Ba2Te2SeS3 [Fmm2, No. 42] by DFT (PBEsol) (remark: doubtful: the cell and its end members may not have kept one structure) -> BaTeSe2–BaTeS2 mixing energy (P4mm endmembers as reference) 7.552 meV atom⁻¹
BaTeSeS [Pmm2, No. 25] by TPSS (remark: doubtful: it includes the strain energy of another functional's geometry) -> BaTeSe2–BaTeS2 mixing energy (P4mm endmembers as reference) 13.35 meV atom⁻¹